Simulation summary

crystal	space group	case	functional	remark	result
ZnTe	F-43m	interstitial Na at the Te core of the 30° Shockley partial, Burgers vector 1/6⟨112⟩, line along ⟨110⟩, glide plane (111), lowest core structure found, one defect per 17.3 Å of line	HSE06 on r2SCAN geometries	not checked against measurements	thermodynamically stable defect charge state at the core, midgap Fermi level 1 e; stable q (bulk site, E_F − E_V = E_g/2) 1 e
SiC	F4̄3m, no. 216	Ti dopant on the Si sublattice at the C-core Lomer dislocation (pure edge), Burgers vector 1/2⟨110⟩, line along ⟨110⟩, glide plane (001), core structure: 5/7 ring, one defect per 12.3 Å of line	HSE06 on r2SCAN geometries	not checked against measurements; the crystal between the cell's cores is strongly sheared	thermodynamically stable defect charge state at the core, midgap Fermi level 0.00 e; stable q (bulk site, E_F − E_V = E_g/2) 0.00 e
Si	Fd-3m	Fe on Si's site at the 90° Shockley partial, Burgers vector 1/6⟨112⟩, line along ⟨110⟩, glide plane (111), core structure: glide set, with the single-period reconstruction, one defect per 15.4 Å of line	HSE06 on r2SCAN geometries	not checked against measurements	thermodynamically stable defect charge state at the core, midgap Fermi level 0.00 e; stable q (bulk site, E_F − E_V = E_g/2) -1 e; (0/-1) transition level above the bulk valence band maximum for the defect at the dislocation core 0.67 eV; bulk defect level (+1/0) above E_v 0.11 eV; bulk defect level (0/-1) above E_v 0.40 eV
extra tin atom in organosilicate glass (SiCOH) in which every Si bears one methyl group	-	midgap Fermi level	r2SCAN+rVV10 on r2SCAN geometries	not checked against measurements; the glass is a bond-switching model; a higher charge may be more stable; no lower charge was tried	most stable charge state 0.00 e
InP	F4̄3m, no. 216	Ge substituting for In at the P core of the full 60° dislocation, Burgers vector 1/2⟨110⟩, line along ⟨110⟩, glide plane (111), core structure: glide set, with a 5/7 ring and a single period, one defect per 16.7 Å of line	HSE06 on r2SCAN geometries	not checked against measurements	ground-state charge of the core-segregated defect, Fermi level 63% of the gap above the valence band edge 1 e; thermodynamically stable defect charge state in bulk, E_F at 63% of the band gap above the VBM 1 e
Ge	Fd-3m	Pd on Ge's site at the 90° Shockley partial, Burgers vector 1/6⟨112⟩, line along ⟨110⟩, glide plane (111), core structure: glide set, with the double-period reconstruction, one defect per 16.1 Å of line	HSE06 on r2SCAN geometries	not checked against measurements; an electronic state is unsure	thermodynamically stable defect charge state at the core, midgap Fermi level -2 e; stable q (bulk site, E_F − E_V = E_g/2) 0.00 e; (0/-2) transition level above the bulk valence band maximum for the defect at the dislocation core 0.31 eV; bulk defect level (+1/0) above E_v 0.07 eV; bulk defect level (0/-1) above E_v 0.44 eV; bulk defect level (-1/-2) above E_v 0.65 eV
molybdenum interstitial in amorphous GeSe	-	midgap Fermi level	PBEsol on r2SCAN geometries	not checked against measurements; a learned potential made the glass; no lower charge was tried	most stable charge state 1 e
tungsten interstitial in amorphous In₂O₃	-	midgap Fermi level	PBEsol on r2SCAN geometries	not checked against measurements; a learned potential made the glass; the cell was lower at charge +4 and +5, which isn't counted	most stable charge state 6 e